Calculated properties

Ni8 Pd1 Pt2 in C2/m, no. 12 was studied in EAM (force field), where its lowest optical phonon at the zone centre (negative if imaginary) equals 92.16 cm⁻¹.
Rh5 Zr1 in Cmmm, no. 65 was studied in r2SCAN, where its volume equals 15 Å³/atom.
Within LDA, In1 Sb1 Se1 in Cm, no. 8 (remark: doubtful: it includes the strain energy of another functional's geometry) is found to have an energy of formation of -0.3 eV/atom.
C2 N2 Nb1 Ti3 in R3m, no. 160 ([11-20] axis strained uniaxially by -3%) was studied in r2SCAN, where its volume equals 10 Å³/atom.